DFT results

When SiP [R-3m] is calculated with r²SCAN and r²SCAN+rVV10, the static dielectric constant is 10.

When tetragonal In1 O6 W1 Y1 [P42nm] is calculated with DFT (r2SCAN), the static dielectric constant is 27.